Bi₃SbTe₆ (R3̄m), B-for-Te substitution (BTe), an ordered alloy, on the 3a site with 6 Bi neighbours at a mean 3.26 Å
functional: HSE06
r_min(B–Sb), charge state q = +5: 2.27 Å
displacement of B from the lattice site in charge state +5: 5.04 Å
r_min(B–Te), charge state q = +1: 2.29 Å
displacement of B from the lattice site in charge state +1: 5.12 Å
r_min(B–Bi), charge state q = -3: 2.69 Å
displacement of B from the lattice site in charge state -3: 0.00 Å